{"formula": "Hf4MnN2", "sg": "Cmcm", "xc": "r2SCAN", "average Bader charge of Hf [e]": 1.43, "average Bader charge of Mn [e]": -1.80, "average Bader charge of N [e]": -1.96}
{"formula": "Rb2CuAuS2", "sg": "C2/m", "xc": "r2SCAN + SOC", "bandgap (r2SCAN, SOC included) [eV]": 1.56}
{"formula": "TaCoRu2", "sg": "P4/mmm", "xc": "r2SCAN", "mean Bader atomic volume of tantalum [Å3]": 12.3, "mean Bader atomic volume of cobalt [Å3]": 11.6, "mean Bader atomic volume of ruthenium [Å3]": 15.6}
{"formula": "Cl2F5K3Zn2", "sg": "I4/mmm", "xc": "r2SCAN", "formation energy from the elements [eV atom⁻¹]": -2.6}
{"formula": "ordered WTe0.5Se1.5", "sg": "P-6m2", "xc": "r2SCAN+rVV10", "Pugh's ratio B/G": 1.34, "longitudinal wave velocity [km/s]": 3.26, "transverse acoustic velocity [km/s]": 1.99, "average sound velocity [km/s]": 2.20, "θD [K]": 234, "κ_min [W/(m·K)]": 0.52}
{"formula": "Ag5La6Ru", "sg": "Cmmm", "xc": "r2SCAN", "per-atom electron population of the occupied Ag(4d) states": 9.7, "Ag 4d-band center vs. EF (occupied states) [eV]": -5.09}
{"formula": "Au3Cu2V", "sg": "P4/mmm", "xc": "r2SCAN", "per-atom electron population of the occupied V(3d) states": 3.9, "V 3d-band center vs. EF (occupied states) [eV]": -1.47, "per-atom electron population of the occupied Cu(3d) states": 9.8, "Cu 3d-band center vs. EF (occupied states) [eV]": -2.57, "per-atom electron population of the occupied Au(5d) states": 9.7, "Au 5d-band center vs. EF (occupied states) [eV]": -5.00}
{"formula": "ordered Sr0.5Ca0.5AuGa", "sg": "P-3m1", "xc": "r2SCAN", "remark": "metallic, and in good metals electrons carry most of the heat", "Pugh's ratio B/G": 2.12, "longitudinal wave velocity [km/s]": 3.52, "transverse acoustic velocity [km/s]": 1.89, "average sound velocity [km/s]": 2.11, "θD [K]": 221, "κ_min [W/(m·K)]": 0.50}